| crystal | symmetry | case | method | remark | result |
|---|---|---|---|---|---|
| Mo₃AlGa₂Sb₃ | Fmm2 | - | r2SCAN | - | electronic DOS in a window of about ±0.4 eV centered on the Fermi energy 0.171 states/eV per atom; highest zone-center phonon frequency of the computed cell 328.5 cm^-1; E_mix (ref. MoAlSb and MoGaSb, both I4mm) 1.879 meV per atom |
| gallium oxide (Ga₂O₃) | R3m | (0001)-plane biaxial strain: -1% | r2SCAN | - | total energy per atom referenced to zero strain 3.660 meV per atom; mean in-plane normal stress in the tension-positive convention -5.343 GPa |
| YInSc₂Te₂ | P4mm | +1.6% biaxial strain in (001), no Poisson relaxation | HSE06 | - | computed bandgap 0.0 eV |
| Mg₃Ti₄Al | P4/mmm | - | r2SCAN | - | electronic DOS in a window of about ±0.2 eV centered on the Fermi energy 0.718 states/eV per atom |
| Ba₄GeP | P4/mmm | - | PBEsol | without LO-TO splitting | highest Γ-point phonon frequency 190 cm^-1 |
| Pd₇Cd | Fm3̄m | ε_[110] = -2.4%, uniaxial | r2SCAN | without LO-TO splitting | highest Γ-point phonon frequency 229 cm^-1 |
| nickel monophosphide (NiP) | Cmcm | at the lattice parameters of MoP | PBEsol | - | lowest optical phonon frequency at Γ (imaginary shown as negative) -146.0 cm^-1 |
| MgAcGeBr | R3̄m | P = 1 GPa | r2SCAN+D3(BJ)-ATM | - | mean atomic volume 30 Å^3/atom |
| AlInSi2O7 | C2 | - | PBEsol | - | Voigt–Reuss–Hill shear modulus 68.86 GPa; Young's modulus (Voigt–Reuss–Hill average) 182.4 GPa; ν_VRH 0.325; speed of sound (longitudinal, polycrystalline) 7.794 km/s; vt (polycrystal) 3.971 km/s |
| ZrTiPd | P4/nmm | (001)-plane biaxial strain: -1.6% | MACE-MPA-0 (machine-learned potential) | - | lowest optical phonon frequency at Γ (imaginary shown as negative) 66.92 cm^-1 |
| Ba₂SrMn₂O₈ | R3̄m | +1.5% biaxial strain in (0001), no Poisson relaxation | MACE-MPA-0 (machine-learned potential) | - | total energy per atom referenced to zero strain 3.350 meV per atom; mean in-plane normal stress in the tension-positive convention 2.241 GPa |
| SnB₂TiO₆ | R3̄ | +1.6% biaxial strain in (112̄0), no Poisson relaxation | r2SCAN | - | lowest optical phonon frequency at Γ (imaginary shown as negative) -111.8 cm^-1; average ε∞ 5.174; n_avg (long-wavelength limit, mean over directions) 2.275 |
| Zr3Mn3Co3SiGe2 | Imm2 | - | r2SCAN | - | formation enthalpy -0.2 eV per atom |
| AgAuS₂ | C2/m | ε_[100] = +1%, uniaxial | HSE06+D3(BJ) | doubtful | computed bandgap 0.6 eV |
| LuNi₂Si₂ | I4/mmm | - | HSE06 | - | computed bandgap 0.0 eV |
| Ca₂InGaAs₂ | P4mm | P = 3 GPa | r2SCAN+SOC | - | mean atomic volume 24 Å^3/atom |
| CuGePTe | R3m | - | PBEsol | - | formation enthalpy 0.0 eV per atom |
| GdGa3O6 | R3 | - | HSE06 | - | ν_VRH 0.323; speed of sound (longitudinal, polycrystalline) 6.274 km/s; vt (polycrystal) 3.207 km/s; Debye temperature derived from elastic moduli 485.1 K |
| IrNi | P4/mmm | - | PET-OMat-S (machine-learned potential) | - | formation enthalpy 0.0 eV per atom |
| SnGe₅ | P4̄m2 | - | LDA | - | electronic DOS in a window of about ±0.4 eV centered on the Fermi energy 0.084 states/eV per atom |
| MoW₂Co | Ama2 | - | SevenNet-0 (machine-learned potential) | - | bulk elastic modulus 328 GPa |
| tetragonal BaO2 | I4/mmm | +3.6% shear strain between [001] and [110] | LMBJ | - | computed Eg^dir 4.210 eV |
| In₆GaN₂As₅ | R3m | - | PBEsol | - | formation enthalpy 0.1 eV per atom |
| MgAu₂ZnAl | P3m1 | - | r2SCAN | - | lowest optical phonon frequency at Γ (imaginary shown as negative) 71.59 cm^-1 |